L12 Mn₃Ir by LDA, by a search for non-collinear orders -> total magnetic moment allowing for noncollinear order 0.00 μB per formula unit